compound  symmetry  system  theory  IP [eV]
orthorhombic tantalum tungsten oxide (TaWO4)  #65  (111) surface, terminated by 2 O, with TaW beneath, from the bulk band edges  r2SCAN+U  4.7
monoclinic Ca6Se5S(10-1) surface  #12  Ca6Se5S-terminated, with Ca6Se5S beneath, from the bulk band edges  HSE06  5.2